formula & symmetry & case & theory & remark & formation enthalpy [eV] \\
\hline
SnZnSe2 & Pmmn & neutral O interstitial, 32-atom cell, from the pure elements & GGA-PBEsol & - & -0.80 \\
RbPS$_{3}$ & Immm & neutral S antisite on the P site, 40-atom cell, from the pure elements & PET-OMat-S (machine-learned potential) & - & 2.61 \\
IrPt2Ni3Al6 & P4mm & neutral Ir-on-Ni antisite (next to 8 Al), 48-atom cell, from the pure elements & TM & doubtful: it includes the strain energy of another functional's geometry & -0.48 \\
HfTiGe$_{2}$O$_{8}$ & P2 & neutral vacancy on the Ge sublattice (site 2 of 2), 24-atom cell, from the pure elements & MACE-MPA-0 (machine-learned potential) & - & 9.90 \\
Pd2ZnIn & Fm-3m & neutral Pd vacancy, 32-atom cell, from the pure elements & r2SCAN+SOC & - & 0.95 \\
Hf$_{2}$TaSSe$_{5}$ & P3m1 & neutral vacancy on the Se sublattice (site 5 of 5), 36-atom cell, from the pure elements & optB88-vdW & doubtful: it includes the strain energy of another functional's geometry & 3.71 \\
CaPdIn$_{5}$ & P4/mmm & neutral vacancy on the Pd sublattice, 28-atom cell, from the pure elements & MACE-MPA-0 (machine-learned potential) & - & 1.74 \\
Mo$_{2}$Si$_{3}$C$_{5}$ & Cm & neutral vacancy on the Mo sublattice, 30-atom cell, from the pure elements & r²SCAN & - & 2.27 \\